Sr3Si2As4 [C2/c] | diffusion Monte Carlo on cohesion (with LDA's fixed nodes, against r2SCAN) | diffusion Monte Carlo correction to the cohesive energy -0.08 eV per atom
In<sub>2</sub>MgTe<sub>2</sub>Se<sub>2</sub> [C2] | HSE06 | theoretical E<sub>g</sub>^dir 1.89 eV
lithium tin sulfide (Li<sub>2</sub>SnS<sub>3</sub>) [C2/c], light: 520, lifetime: 1, gap: HSE06, bands: semilocal, shift: -0.03 | AMSET (on r2SCAN's bands) (remark: with an input set by hand) | μ<sub>n</sub> in the cell 16.0 cm² V⁻¹ s⁻¹ | μ<sub>p</sub> in the cell 14.4 cm² V⁻¹ s⁻¹
Nb<sub>3</sub>Ir intermetallic [Pm-3n] | r²SCAN | magnetic moment per atom 0.00 μB/atom